Computed values

1. monoclinic CaCeBr<sub>6</sub> in C2/m: r2SCAN + SOC valence spin splitting 0.00 meV, valence spin splitting coefficient α 0.00 eV Å, conduction spin splitting 0.00 meV, conduction spin splitting coefficient α 0.00 eV Å